Calculations on a Si vacancy with added 4 H near the interface of amorphous SiO2 on amorphous InGaZnO4 (a-SiO2 side of interface 1, d = 1.8 Å) with HSE06 (remark: one site in one model; includes a wider rearrangement of the stack; not checked against measurements) yield a passivation reaction energy (negative if exothermic) exchanging atoms with H2 molecules (Fermi level at mid-gap of amorphous InGaZnO4) of -8.21 eV.
Calculations on an O vacancy with added 2 H near the interface of SiO2 on Si0.75Ge0.25(110) strained to Si (0.3 Å into the amorphous SiO2 from interface 1) with HSE06 (remark: one site in one model; not checked against measurements) yield a passivation reaction energy (negative if exothermic) exchanging atoms with H2 molecules (Fermi level at mid-gap of Si0.75Ge0.25) of -0.53 eV.
Calculations on Mg on Ga's site with added H near the interface of Al2O3 on GaN(0001) (6.2 Å deep in GaN, interface 1, Ga-face (0001) GaN/Al2O3) with HISS (remark: one site in one model; not checked against measurements) yield a passivation reaction energy (negative if exothermic) exchanging atoms with H2 molecules (Fermi level at mid-gap of GaN) of -0.08 eV.
Calculations on an O vacancy with added H near the interface of amorphous HfO2 on amorphous Al2O3 (0.1 Å into the amorphous Al2O3 from interface 1) with HSE06 (remark: one site in one model; a lower structure may be missing; the passivant doesn't stay bonded at the defect; its depth differs with its charge; not checked against measurements) yield a passivation reaction energy (negative if exothermic) exchanging atoms with H2 molecules (Fermi level at mid-gap of amorphous HfO2) of -0.56 eV.